compound	symmetry	functional	result
GdScCu4	P21/m	r2SCAN	density of states within about 0.4 eV of the Fermi level 0.629 states/eV per atom; spin polarisation near the Fermi level 2.16 %; largest spin moment on one atom 6.895 μB
MgHg₃Se₃Te	Pmm2	PBEsol	reflectance at 589 nm 46.69 %; refractive index at 589 nm 4.173; refractive index at 193 nm 1.149; extinction coefficient at 193 nm 1.582
Cd₂Pb₂SeTe₃	Amm2	PBEsol	onset of strong absorption (10 per μm) 1.655 eV; reflectance at 589 nm 37.68 %; refractive index at 589 nm 3.635; extinction coefficient at 589 nm 1.360; refractive index at 193 nm 1.162; extinction coefficient at 193 nm 1.778
CaAu2GeS2Se2	C2	TASK	theoretical smallest direct gap 2.208 eV